{"formula": "NbLi₃S₄", "sg": "I4̄3m, No. 217", "experiment": "NbLi3S4 (rock salt): density 2.92 g/cm³ (powder, mechanochemically prepared, may contain amorphous phase, gas pycnometry)", "xc": "r2SCAN+rVV10", "volumetric mass density [g/cm3]": 2.97, "energy relative to the most stable decomposition products [meV atom⁻¹]": -22, "cohesive energy [eV atom⁻¹]": 4.35}
{"formula": "Tc₂VGe", "sg": "Fm3̄m, No. 225", "xc": "RPA on RPBE's orbitals, for r2SCAN+rVV10's lowest face", "γ_RPA [J/m2]": 2.67}
{"formula": "Sn₁₁AlPt₁₂Te₁₂", "sg": "P1, No. 1", "xc": "r2SCAN+rVV10", "formation energy per atom [eV atom⁻¹]": -0.57}
{"formula": "Ti₂TlCsO₅", "sg": "Cm, No. 8", "case": "aluminum at the titanium position", "xc": "the study of a defect (r2SCAN, against HSE06's band edges, with one trapped carrier's self-interaction removed)", "dopant formation energy at mid-gap [eV]": 0.71}
{"formula": "Ni₂O₃", "sg": "R3̄, No. 148", "experiment": "Ni2O3 (phase not stated): formation enthalpy -489.5 kJ/mol", "xc": "r2SCAN+U", "formation energy per atom [eV atom⁻¹]": -0.96}
{"formula": "Ni3AuN", "sg": "Pm-3m", "case": "(111) surface", "xc": "PBEsol", "work function [eV]": 5.50}
{"formula": "InTaO3", "sg": "Fd-3m", "case": "(100) surface", "xc": "r2SCAN", "surface energy σ [J/m2]": 1.09}
{"formula": "(301)-oriented Cu₃AgO₄ surface", "sg": "Pmmm, No. 47", "xc": "r2SCAN", "work function [eV]": 5.02}
{"formula": "Ga(OH)2F", "sg": "P212121", "xc": "vdW-DF3-opt2", "formation energy per atom [eV atom⁻¹]": -1.73}
{"formula": "Cs₃C₁₄", "sg": "P1̄, No. 2", "xc": "r2SCAN+rVV10", "total magnetic moment per atom [μ_B/atom]": 0.00}
{"formula": "MoNb₅Sb₂", "sg": "P4₂/nnm, No. 134", "case": "oxygen interstitial defect", "xc": "r2SCAN", "remark": "in a cell of 16 atoms", "interstitial oxygen binding energy [eV]": 2.07, "lattice volume expansion due to a single oxygen interstitial [Å^3]": 11.3}
{"formula": "AlMn₂B", "sg": "P6₃/mmc, No. 194", "xc": "r2SCAN", "cell volume per atom [Å³ per atom]": 12.1}
{"formula": "Fe₃Ni₂Te₄", "sg": "C2/m, No. 12", "xc": "r2SCAN", "volumetric mass density [g/cm3]": 7.51, "energy relative to the most stable decomposition products [meV atom⁻¹]": 77, "cohesive energy [eV atom⁻¹]": 3.68, "electronic density of states at the Fermi level N(E_F) [per eV per atom]": 0.41}
{"formula": "W₂NbC₃", "sg": "P6̄2m, No. 189", "xc": "r2SCAN", "cell volume per atom [Å³ per atom]": 10.8}
{"formula": "Al₄BeMgAgLi₃Se₂S₈", "sg": "P1, No. 1", "xc": "r2SCANh", "theoretical bandgap [eV]": 4.27}
{"formula": "BiSr₄Li₂AsTe₂", "sg": "Pmmn, No. 59", "xc": "r2SCAN+rVV10", "total magnetic moment per atom [μ_B/atom]": 0.00}
{"formula": "CaSrBN₂Cl", "sg": "P2₁/m, No. 11", "xc": "r2SCAN", "volumetric mass density [g/cm3]": 2.93, "energy relative to the most stable decomposition products [meV atom⁻¹]": 14, "cohesive energy [eV atom⁻¹]": 5.22}
{"formula": "Sn₇Hg₂Au₆Co₆Nb₇", "sg": "Amm2, No. 38", "xc": "r2SCAN", "theoretical bandgap [eV]": 0.00}
{"formula": "SnAu₂Dy₂", "sg": "P4₂/mnm, No. 136", "xc": "r2SCAN", "remark": "4f moments left out", "total magnetic moment per atom [μ_B/atom]": 0.00}
{"formula": "Sn₂Pr₅Te₂", "sg": "I4/mmm, No. 139", "xc": "r2SCAN", "volumetric mass density [g/cm3]": 6.64, "energy relative to the most stable decomposition products [meV atom⁻¹]": 53, "electronic density of states at the Fermi level N(E_F) [per eV per atom]": 0.60}
{"formula": "(211)-oriented NbSc₄Ge₃ surface", "sg": "I4/mcm, No. 140", "xc": "LDA", "surface energy σ [J/m2]": 1.70}
{"formula": "VNbC", "sg": "P3m1, No. 156", "xc": "r2SCAN", "volumetric mass density [g/cm3]": 6.90, "energy relative to the most stable decomposition products [meV atom⁻¹]": 74, "cohesive energy [eV atom⁻¹]": 6.75, "electronic density of states at the Fermi level N(E_F) [per eV per atom]": 0.32}
{"formula": "Cu₃AgI₄", "sg": "P4̄3m, No. 215", "xc": "r2SCAN", "elastic shear modulus [GPa]": 11, "Young's modulus (Y) [GPa]": 31}
{"formula": "Ni3RhPt2", "sg": "Cmmm", "case": "(131) surface", "xc": "r2SCAN", "meta-GGA (r2SCAN) adsorption energy for *O [eV]": 0.32}